DFT results

1. TaNb2Mo2W6 (Cm), -3% biaxial strain in the (100) plane, other dimensions held: HSE03 calculated E_gap 0.00 eV
2. Mo2RhNi (P4/mmm): r2SCAN+rVV10 calculated E_gap 0.00 eV
3. In4N2PAs (Cm): HSE06 calculated E_gap 0.00 eV
4. CuSb (P2_1/m, #11), at 2 GPa: HSE06 calculated E_gap 0.00 eV